formula  symmetry  theory  result
tetragonal LaCaN  #129  r²SCAN+rVV10  colour CIELAB (L*) 57; colour CIELAB (a*) 19; colour CIELAB (b*) 8; colour CIELAB (C*) 21
orthorhombic SnTiCuS$_{4}$  #74  DFT-r2SCAN  largest spin moment within a sphere 0.39 μB; best other order less best altermagnet -5.2 meV per magnetic atom
Ba2ThF8  I4/mmm  DFT-r2SCAN  energy above hull 44 meV/atom; cohesive energy 5.84 eV/atom; density 4.84 g/cm³; formation energy with spin-orbit coupling -4.286 eV/atom
orthorhombic Au$_{2}$Pd$_{3}$Zr  #65  DFT-r2SCAN  mean Bader basin volume (Zr) 12.3 Å³; mean Bader basin volume (Pd) 16.5 Å³; mean Bader basin volume (Au) 18.7 Å³
monoclinic Co$_{3}$NbP$_{4}$O$_{16}$  #6  r²SCAN+U  elastic constant (C46) -5.6 GPa
BaCa2MoO6  R-3  DFT-r2SCAN  bulk modulus 84 GPa
orthorhombic TaHfMg  #67  DFT-r2SCAN  electrons per atom (filled shells, Hf 5d) 3.3; band centre from the Fermi level (filled shells, Hf 5d) -1.57 eV; electrons per atom (filled shells, Ta 5d) 4.0; band centre from the Fermi level (filled shells, Ta 5d) -1.68 eV
tetragonal IrRhFeNb  #119  DFT-r2SCAN  bulk modulus 244 GPa
tetragonal GaAgCa$_{4}$  #123  DFT-r2SCAN  resistivity times mean free path along worst axis 16.4 ×10⁻¹⁶ Ω m²
triclinic Mn$_{5}$CsS$_{8}$  #1  DFT-r2SCAN  electron mass (at 7° from [011]) 0.51 m_e; electron mass (at 33° from [110]) 2.1 m_e; electron mass (at 25° from [1−11]) 4.4 m_e
cubic AlVNb$_{6}$  #200  DFT-r2SCAN  magnetisation 0.10 T; spin polarisation at Fermi level -20 %
Ti2MnGa  P4/mmm  DFT-r2SCAN  electrons per atom (filled shells, Ga 4p) 2.6; band centre from the Fermi level (filled shells, Ga 4p) -3.17 eV
Zr2Co3Zn  R-3m  DFT-r2SCAN  field gradient Vzz (Zr) -0.93 ×10²¹ V/m²; field gradient's asymmetry (Zr) 0.00; quadrupole coupling size (Zr) 3.94 MHz; highest NQR line (Zr) 1.18 MHz; field gradient Vzz (Co) 2.33 ×10²¹ V/m²; field gradient's asymmetry (Co) 0.17
monoclinic NbRbS$_{6}$  #9  r²SCAN+rVV10  mean electron mass 6.20 electron masses
monoclinic BiTl$_{3}$F$_{6}$  #12  DFT-r2SCAN  energy above hull 49 meV/atom; cohesive energy 3.52 eV/atom; density 7.31 g/cm³; formation energy with spin-orbit coupling -2.025 eV/atom
orthorhombic Ca$_{3}$Tl$_{2}$O$_{6}$  #55  r²SCAN shifted to the HSE06 gap  refractive index at long wavelengths 2.18; electronic permittivity 4.74; refractive index at 589 nm 2.33; birefringence at long wavelengths 0.070; birefringence at 589 nm 0.117; onset of direct absorption at 1 per μm 2.47 eV